Computed values

Q: What does r2SCAN give for GaIn3Sr (space group I4mm)?
A: The average QTAIM atomic volume of Sr is 22.0 Å³, the average QTAIM atomic volume of In is 29.1 Å³ and the average QTAIM atomic volume of Ga is 25.2 Å³.

Q: What does r2SCAN give for Ge8Ni7 (space group P2/m)?
A: The average QTAIM atomic volume of Ni is 11.6 Å³ and the average QTAIM atomic volume of Ge is 15.4 Å³.

Task: estimate the r2SCAN+U result for schneiderhöhnite (As5Fe4O13).
Answer: average QTAIM atomic volume of Fe 8.4 Å³, average QTAIM atomic volume of As 18.1 Å³ and average QTAIM atomic volume of O 13.6 Å³

Task: estimate the r2SCAN+U result for La2AlCrO6 (space group C2/m).
Answer: average QTAIM atomic volume of La 16.9 Å³, average QTAIM atomic volume of Al 3.1 Å³, average QTAIM atomic volume of Cr 7.3 Å³ and average QTAIM atomic volume of O 11.5 Å³

Task: estimate the r2SCAN result for Co3Fe2Pt2 (space group C2/m).
Answer: average QTAIM atomic volume of Fe 10.7 Å³, average QTAIM atomic volume of Co 10.9 Å³ and average QTAIM atomic volume of Pt 17.6 Å³

Task: estimate the r2SCAN+rVV10 result for C16H15 (space group P-1).
Answer: average QTAIM atomic volume of C 9.8 Å³ and average QTAIM atomic volume of H 7.2 Å³

Q: What does r2SCAN give for La2Rh2Ag (space group P4/mbm)?
A: The average QTAIM atomic volume of La is 21.2 Å³, the average QTAIM atomic volume of Rh is 23.0 Å³ and the average QTAIM atomic volume of Ag is 24.7 Å³.

Task: estimate the r2SCAN result for AlNb6Ru (space group Pm-3).
Answer: average QTAIM atomic volume of Nb 16.7 Å³, average QTAIM atomic volume of Ru 21.4 Å³ and average QTAIM atomic volume of Al 15.4 Å³

Task: estimate the r2SCAN+rVV10 result for BaLiSe3U (space group P2_1/m).
Answer: average QTAIM atomic volume of Li 3.5 Å³, average QTAIM atomic volume of Ba 27.9 Å³, average QTAIM atomic volume of U 22.8 Å³ and average QTAIM atomic volume of Se 38.2 Å³

Q: What does r2SCAN give for TbCoSn (space group Pnma)?
A: The average QTAIM atomic volume of Tb is 18.3 Å³, the average QTAIM atomic volume of Co is 17.7 Å³ and the average QTAIM atomic volume of Sn is 27.4 Å³.

Task: estimate the r2SCAN result for GaGe6Sr2 (space group C2/m).
Answer: average QTAIM atomic volume of Sr 19.1 Å³, average QTAIM atomic volume of Ga 18.9 Å³ and average QTAIM atomic volume of Ge 25.0 Å³

Q: What does r2SCAN give for Ni2Rh3Ir (space group P4/mmm)?
A: The average QTAIM atomic volume of Ni is 10.6 Å³, the average QTAIM atomic volume of Rh is 14.0 Å³ and the average QTAIM atomic volume of Ir is 14.4 Å³.

Task: estimate the r2SCAN+rVV10 result for CsTl(SeH)2 (space group I4/m).
Answer: average QTAIM atomic volume of Cs 34.8 Å³, average QTAIM atomic volume of Tl 33.9 Å³, average QTAIM atomic volume of H 7.4 Å³ and average QTAIM atomic volume of Se 34.4 Å³

Task: estimate the r2SCAN+U result for CoF5Ru (space group C2/c).
Answer: average QTAIM atomic volume of Co 9.5 Å³, average QTAIM atomic volume of Ru 12.7 Å³ and average QTAIM atomic volume of F 13.8 Å³

Task: estimate the r2SCAN result for NaPO3 (space group P-1).
Answer: average QTAIM atomic volume of Na 8.3 Å³, average QTAIM atomic volume of P 3.0 Å³ and average QTAIM atomic volume of O 17.2 Å³

Q: What does r2SCAN+rVV10 give for AgLi2S4V (space group P-42m)?
A: The average QTAIM atomic volume of Li is 3.6 Å³, the average QTAIM atomic volume of Ag is 22.9 Å³, the average QTAIM atomic volume of V is 9.5 Å³ and the average QTAIM atomic volume of S is 37.0 Å³.